According to PBEsol ΔSCF on r²SCAN+rVV10 geometries, a surface O atom (bonded to 3 Hf, and to Ta of the adsorbate; 1.2 Å below the adsorbate-free surface's top heavy atom) beside intact adsorbed TaF5 on hydroxylated monoclinic HfO2(-111), with 2.3 terminal OH and 2.3 bridging OH per nm² (coverage 0.76 per nm²) (remark: its lab check passed, but had no case like this; partly dissociated, with a bond stretched by over 18%; a bond of the surface opens) has a binding energy E<sub>b</sub> of the oxygen 1s level with respect to the vacuum level of the surface without adsorbates (calibrated to one measured line) of 535.99 eV and an O 1s binding energy shift relative to the substrate peak of 0.64 eV.